Compound  Theory  Remark  Segregation energy referenced to the identical defect in bulk CuAl₂ (negative values favor segregation) [eV]
diffusion of the Cu vacancy along the (211) twin boundary in θ-CuAl2  DFT (PBEsol)  not checked against measurements  -0.33